* B20 CoSi, substitutional titanium on the cobalt site (Ti(Co)), 1 in 16: PBEsol (remark: doubtful: the moment doesn't fit the electron count, so bands are partly filled on this k-mesh) net spin magnetic moment per cell 1.784 μB, largest atomic spin magnetic moment 0.375 μB
* rhombohedral Fe2TlSnO6 (#146), substitutional cobalt on the iron site (Co(Fe)) (site 2 of 2), 1 in 8: HSE06 (remark: doubtful: the cells may differ in a second way, such as a distortion that only some of them made, so their differences needn't come from the stated change) net spin magnetic moment per cell 1.133 μB
* monoclinic Al2O3 (#6), substitutional mercury on the aluminum site (Hg(Al)) (site 6 of 6), 1 in 12: r²SCAN net spin magnetic moment per cell 1 μB, largest atomic spin magnetic moment 0.249 μB
* 8H polytype of CdI2 (#156), substitutional sulfur on the iodine site (S(I)) (site 2 of 8), 1 in 24: LDA net spin magnetic moment per cell 1 μB, largest atomic spin magnetic moment 0.672 μB
* hexagonal Hg3AsS4Cl (#186), substitutional oxygen on the chlorine site (O(Cl)), 1 in 4: LDA net spin magnetic moment per cell 1 μB, largest atomic spin magnetic moment 0.244 μB
* CsGdZnTe3 (Cmcm), neutral Te vacancy (6-fold site), 36-atom cell: PBEsol net spin magnetic moment per cell 42 μB, largest atomic spin magnetic moment 6.935 μB
* trigonal CdZn2S3 (#157), substitutional arsenic on the sulfur site (As(S)) (next to 2 Cd and 2 Zn), 1 in 18: r²SCAN net spin magnetic moment per cell 1 μB, largest atomic spin magnetic moment 0.280 μB
* rhombohedral Ti2S3 (#148), substitutional cobalt on the titanium site (Co(Ti)) (site 2 of 3), 1 in 12: PBEsol (remark: doubtful) net spin magnetic moment per cell 1.812 μB
* tetragonal KBrF4 (#140), substitutional selenium on the fluorine site (Se(F)), 1 in 16: WC net spin magnetic moment per cell 1 μB, largest atomic spin magnetic moment 0.730 μB
* rhombohedral InAl4P4Sb (#160), neutral vacancy on the phosphorus sublattice (V(P)) (site 1 of 4), 40-atom cell: DD-r²SCANH (remark: doubtful) net spin magnetic moment per cell 0.500 μB, largest atomic spin magnetic moment 0.069 μB
* zinc-blende MgSe (F-43m), Ni substituting for Mg, 1 in 27: r²SCAN+rVV10 net spin magnetic moment per cell 2 μB, largest atomic spin magnetic moment 1.395 μB
* tetragonal In3Ga3Al2P8 (#81), neutral antisite phosphorus on the gallium sublattice (P(Ga)) (site 2 of 2), 32-atom cell: PBEsol (remark: doubtful) net spin magnetic moment per cell 0.217 μB, largest atomic spin magnetic moment 0.032 μB
* juangodoyite Na2CuC2O6 (P21/c), Hg substituting for Na, 1 in 8: PBEsol (remark: doubtful: the moment doesn't fit the electron count, so bands are partly filled on this k-mesh) net spin magnetic moment per cell 1.546 μB, largest atomic spin magnetic moment 0.535 μB
* IrAsTe (Pmn21), neutral As vacancy, 24-atom cell: optB88-vdW (remark: doubtful) net spin magnetic moment per cell 0.000 μB, largest atomic spin magnetic moment 0.000 μB
* hexagonal Mo3VTe8 (#187), neutral antisite vanadium on the tellurium sublattice (site 1 of 4), 36-atom cell: r²SCAN+rVV10 net spin magnetic moment per cell 4 μB, largest atomic spin magnetic moment 1.504 μB
* tetragonal Cs2MoOBr5 (#107), substitutional sulfur on the oxygen site (S(O)), 1 in 4: TASK net spin magnetic moment per cell 4 μB, largest atomic spin magnetic moment 1.196 μB